MoSi<sub>2</sub>C<sub>3</sub> (space group I-4m2) was studied in WC, where its density of electronic states g(E) within roughly 0.2 eV on either side of the Fermi level equals 0.514 states/eV per atom.

ordered Hg<sub>0.2</sub>Zn<sub>0.8</sub>Te (space group I-4) was studied in r²SCAN (remark: doubtful), where its ε(0) equals 12.4.

Within r²SCAN, SmTlSe2 (space group R-3m) is found to have a density of electronic states g(E) within roughly 0.2 eV on either side of the Fermi level of 0.622 states/eV per atom, a mean magnitude of the group velocity on the Fermi surface of 1.369 10⁵ m/s, a spin polarization P close to the Fermi level of 81.38 % and a highest spin moment of any atom of 5.284 μ_B.

Within HISS, Al<sub>3</sub>Pd<sub>2</sub>Y (space group P6/mmm) is found to have a lowest optical phonon frequency at Γ (imaginary shown as negative) of 130.1 cm⁻¹.

Within LDA, Ta3MoSi2 (space group Fmm2) (remark: doubtful: it includes the strain energy of another functional's geometry) is found to have an E<sub>form</sub> of -0.50 eV atom⁻¹.

Ca4ZnCdAs4 (space group Cm) was studied in r²SCAN, where its E<sub>form</sub> equals -1.13 eV atom⁻¹.

Be<sub>2</sub>HgS<sub>2</sub>Se (space group R3m) was studied in HISS+SOC, where its computed lowest direct band-gap energy E<sub>dir</sub> equals 1.577 eV, its hole effective mass (harmonic mean over directions) equals 0.418 mₑ, its Hill shear modulus equals 40.21 GPa, its VRH Young's modulus equals 102.8 GPa, its elastic stiffness constant C<sub>11</sub> equals 116.3 GPa and its elastic stiffness constant C<sub>12</sub> equals 46.35 GPa.

Ir<sub>4</sub>S<sub>3</sub>OCl<sub>4</sub> (space group P3m1) was studied in LDA, where its E<sub>form</sub> equals -0.53 eV atom⁻¹.

Within LDA, Cs4Au2SbP (space group Amm2) is found to have a computed band-gap energy of 0.75 eV.

Within HSE06, V<sub>2</sub>LuYO<sub>8</sub> (space group I-4) (remark: doubtful) is found to have a CBM effective mass of 2.41 mₑ.

Ag<sub>2</sub>V<sub>2</sub>C (space group R-3m) was studied in PBEsol, where its density of electronic states g(E) within roughly 0.2 eV on either side of the Fermi level equals 0.716 states/eV per atom, its Hill shear modulus equals 61.17 GPa, its VRH Young's modulus equals 161.9 GPa, its elastic stiffness constant C<sub>11</sub> equals 269.4 GPa, its elastic stiffness constant C<sub>12</sub> equals 93.77 GPa and its elastic stiffness constant C<sub>13</sub> equals 103.1 GPa.

AlGa<sub>2</sub>SbAs<sub>2</sub> (space group Cm) was studied in GW (G₀W₀@r2SCAN), where its computed lowest direct band-gap energy E<sub>dir</sub> equals 1.625 eV.